Computed values

r2SCAN+rVV10 gives a surface Ga atom (bonded to 4 O, and to O of the adsorbate; 1.9 Å below the adsorbate-free surface's top heavy atom) beside the adsorbed product of the step OH* + MeOH → OMe* + H2O on hydroxylated β-Ga2O3(010), with 5.8 terminal OH and 5.8 bridging OH per nm² (coverage 0.73 per nm²) (remark: the product may have lower forms) a shortest bond length Ga-O of 1.88 Å, a longest bond length Ga-O of 2.06 Å and a bond length Ga-O (to the adsorbate) of 1.86 Å.